Simulation summary

α-AlF3 in R-3c by diffusion Monte Carlo on cohesion (with LDA's fixed nodes) => atomisation energy per atom calculated with diffusion QMC 5.49 eV/atom; vs measured: cohesive energy 5.35 eV per atom (heats of formation)
SrFe4Si2P2 in C2/m by DFT-r2SCAN => E_f -0.35 eV/atom
ZnSb2Te4 in P-3m1 by HSEsol => total magnetic moment per atom 0.00 Bohr magnetons per atom
Mg4V3O7 in R-3 by r2SCAN+U => compression modulus 174 GPa
NiIn2Te4 in P-3m1 by r2SCAN+rVV10 => maximum magnetic moment on an individual atom 1.17 Bohr magnetons, magnetisation μ_0M 0.00 T, magnetic energy difference ΔE = E_other − E_FM (lowest-energy other order) -105 meV per magnetic atom
NiPd5 in P4/mmm by DFT-r2SCAN => maximum magnetic moment on an individual atom 1.11 Bohr magnetons, magnetisation μ_0M 0.36 T, abs((N_↑ − N_↓)/(N_↑ + N_↓)) at E_F 67 %, magnetic energy difference ΔE = E_other − E_FM (lowest-energy other order) 28 meV per magnetic atom
chalcopyrite-type zinc silicon diphosphide (102) surface by DFT-r2SCAN => surface energy per unit area 1.01 J/m^2
KCo2S2 in I4/mmm by DFT-r2SCAN (remark: the magnetic order is undecided) => total magnetic moment per atom 1.00 Bohr magnetons per atom